At the r2SCAN + transition-state theory level, V_O in a-InGaZnO₄ (cooling rate 3 K/ps) (168-atom sample no. 8) (remark: a learned potential made the glass; not checked against measurements; corrected for the glass's own relaxation) shows a diffusion activation energy of the defect (charge state +2, 100–400 °C) of 1.60 eV and a log10 of the diffusion pre-exponential factor D0 in cm²/s, charge state +2, 100 to 400 °C of -1.8.